When CsCuO₂Rb₂ [I4/mmm] is calculated with r2SCAN+rVV10, the volume is 25 Å³/atom.
When Ba3SiN3H [Cmce] is calculated with r2SCAN meta-GGA, the volume is 19 Å³/atom.
We ran r2SCAN meta-GGA on CN₃O₂Zr₆ [C2/m] and found that its mean Bader charge (Zr) is 1.89 e, its mean Bader charge (C) is -2.28 e, its mean Bader charge (O) is -1.53 e and its mean Bader charge (N) is -1.99 e.
We ran r2SCAN+rVV10 on ordered LaI₁.₅Cl₁.₅ [P6̄] and found that its electron mass (in the ab plane) is 4.5 m_e and its electron mass (along c) is 7.5 m_e.
When InMn₃Pd₁₂ [P4/mmm] is calculated with r2SCAN meta-GGA, the magnetic moment is 0.9 μB/atom.
When neptunyl difluoride [R3̄m] is calculated with r2SCAN+rVV10, the electrons per atom (filled shells, F 2p) is 5.5 and the band centre from the valence band top (filled shells, F 2p) is -4.18 eV.
We ran r2SCAN+SOC on orthorhombic-I ZrO2 [Pbca] and found that its valence spin splitting is 0.00 meV, its valence spin splitting coefficient α is 0.00 eV Å, its conduction spin splitting is 0.00 meV and its conduction spin splitting coefficient α is 0.00 eV Å.
When ClF₄LiNp [C2/m] is calculated with r2SCAN meta-GGA, the site moments (Np) is 2.53 μB.